At the r2SCAN on r2SCAN+rVV10 geometries level, an F atom (bonded to Si; one of 2 alike) of intact adsorbed SiF2 on Ru(0001), with a quarter layer of O in hcp hollows (2×2) (coverage 0.99 per nm²) (remark: a bond of the surface opens) shows a Bader effective charge of fluorine in the ground state of -0.85 e, a Q_Bader of F (final state, incl. core-hole charge) of -0.06 e and an adsorbate's uptake of Bader electrons in response to core ionisation (overstates the charge transfer) of 0.59. At the r2SCAN on r2SCAN+rVV10 geometries level, an F atom (bonded to Si; F-Si 1.58 Å) of intact adsorbed SiF4 on bare (-111) surface of monoclinic HfO2 (coverage 0.76 per nm²) (remark: at best metastable, as a reacted form is lower) shows a Bader effective charge of fluorine in the ground state of -0.82 e, a Q_Bader of F (final state, incl. core-hole charge) of 0.01 e and an adsorbate's uptake of Bader electrons in response to core ionisation (overstates the charge transfer) of 0.15. At the r2SCAN on r2SCAN+rVV10 geometries level, an F atom (bonded to Si of the surface; one of 3 alike) of reacted octafluorocyclobutane (split into C4F5 (on N and Si) and 3 × F (on Si)) on clean (0001) surface of β-Si3N4 (coverage 0.67 per nm²) (remark: the surface is metastable, as it has a lower form; other products may be lower) shows a Bader effective charge of fluorine in the ground state of -0.83 e, a Q_Bader of F (final state, incl. core-hole charge) of -0.03 e, an adsorbate's uptake of Bader electrons in response to core ionisation (overstates the charge transfer) of 0.18 and a highest minus lowest initial-state F 1s core-level shift (CLS) among like atoms of 0.39 eV. According to r2SCAN on r2SCAN+rVV10 geometries, a surface F atom (bonded to Al; accepting an H bond from Br; 0.1 Å below the adsorbate-free surface's top heavy atom) beside intact adsorbed HBr on AlN(0001) with 3/4 ML of F (1 ML = one per top-layer Al atom) (coverage 1.00 per nm²) (remark: the slab has an unscreened polarization field; at best metastable, as a reacted form is lower; a bond of the surface opens) has a Bader effective charge of fluorine in the ground state of -0.83 e and a Q_Bader of F (final state, incl. core-hole charge) of -0.03 e.